Task: estimate the r2SCAN+U shifted to the HSE06 gap result for triclinic V2ZnO4 (P1).
Answer: refractive index in the long-wavelength limit 2.16, optical dielectric constant 4.67, n(589 nm) 2.27, static electronic birefringence 0.071, birefringence at 589 nm 0.106 and direct-transition absorption onset at α = 1 × 10⁴ cm⁻¹ 2.68 eV